Crystal & Functional & Result \\
\hline
I4/mmm Li$_{2}$CN$_{2}$(100) deposited on P4$_{2}$/mnm SnO$_{2}$(110) & r2SCAN+rVV10 with HSE06 band edges & valence offset (film less substrate) 1.88 eV; conduction offset (film less substrate) 3.95 eV \\
Fm$\bar{3}$m LiBr(100) deposited on P$\bar{3}$m1 Mg$_{3}$Sb$_{2}$(0001) & r2SCAN+rVV10 with HSE06 band edges & valence offset (film less substrate) -3.65 eV; conduction offset (film less substrate) 1.96 eV \\
P-1 In4Sn3O12(01-1) on Fm-3m HfO2(111) & r2SCAN+rVV10 with HSE06 band edges & valence offset (film less substrate) -0.56 eV; conduction offset (film less substrate) -3.21 eV \\
I$\bar{4}$2m Zr$_{3}$GeO$_{8}$(001) deposited on I23 Bi$_{12}$GeO$_{20}$(100) & r2SCAN+rVV10 with HSE06 band edges & valence offset (film less substrate) -0.86 eV \\
R$\bar{3}$m LaCuO$_{2}$(01$\bar{1}$2) deposited on F$\bar{4}$3m GaSb(100) & r2SCAN+rVV10 with HSE06 band edges & valence offset (film less substrate) -2.51 eV; conduction offset (film less substrate) 0.69 eV \\
P$\bar{4}$m2 CdZnTe$_{2}$(100) [zincblende (110)] deposited on Pm$\bar{3}$m SrTiO$_{3}$(110) & r2SCAN+rVV10 with HSE06 band edges & valence offset (film less substrate) 2.37 eV; conduction offset (film less substrate) 0.56 eV \\
I4/mmm Ca$_{4}$Bi$_{2}$O(001) deposited on P3$_{1}$21 GeO$_{2}$(10$\bar{1}$1) & r2SCAN+rVV10 with HSE06 band edges & valence offset (film less substrate) 4.36 eV; conduction offset (film less substrate) -0.15 eV \\
P2$_{1}$2$_{1}$2$_{1}$ Ag$_{2}$SiO$_{3}$(001) deposited on R$\bar{3}$m B(10$\bar{1}$1) & r2SCAN+rVV10 with HSE06 band edges & valence offset (film less substrate) -1.49 eV; conduction offset (film less substrate) -1.52 eV \\